{"compound": "RuBO3", "space_group": "R-3c", "method": "r²SCAN", "net magnetization [Bohr magnetons per atom]": 0.00}